First-principles data

With HSE06, we obtain for a pair made of scandium substituting for aluminum and a nitrogen-site vacancy (Sc_Al–V_N) in w-AlN (charge -1, spin 1, about Cs symmetry, nucleus: Al with 4 N at 1.86 to 1.93 Å, 3.05 Å from the atom with the most spin) a ²⁷Al quadrupolar coupling constant of 3.69 MHz, an EFG asymmetry parameter η of 0.78, a site spin magnetisation (Voronoi-cell integration) of 0.048 electrons, a net s-electron spin within the atom's projector augmented-wave sphere of -0.001 electrons, a p-orbital spin population in the atom's PAW sphere of 0.002 electrons and a N_d↑ − N_d↓ in the atom's PAW sphere of 0.006 electrons.

With DD-PBE0 on HSE06 geometries, we obtain for La on Al's site next to Zn on Al's site in α-Al2O3 [R-3c] (charge 0, spin 1/2, about C1 symmetry, nucleus: Al with 6 O at 1.85 to 1.98 Å, 1.85 Å from the atom with the most spin) (remark: the sign means little, as η is near 1) a ²⁷Al quadrupolar coupling constant of 2.47 MHz.